Calculated properties

Compound; Symmetry; System; Theory; Surface energy γ [J m-2]
CrCu8(110); I4/mmm; 10.8 Å film; r²SCAN; 1.7
ZrCu3(0001); P6_3/mmc; 10.4 Å film; r2SCAN+SOC; 1.9